formula, space group, system, method, result, expt.
15R-silicon carbide, -, "Mg_Si (site 4 of 5), site fraction 1/35", r²SCAN+D3(BJ)-ATM, computed widest gap near the Fermi level 1.781 eV; computed gap between filled and empty levels 0.000 eV, "undoped SiC (15R, R3m): band gap 2.9 eV (indirect)"
TiCoNi2Al4, P4/mmm, "neutral H interstitial, 32-atom cell", PBEsol, density of states within about 0.4 eV of the Fermi level 0.549 states/eV per atom, -